Computed values

- Np$_2$Rh$_3$As (R-3m): r2SCAN smallest supercell area lattice-matched to diamond(001) within 2% 95 Å², in-plane strain ε at the optimal simple epitaxial match with diamond(001) 9.9 %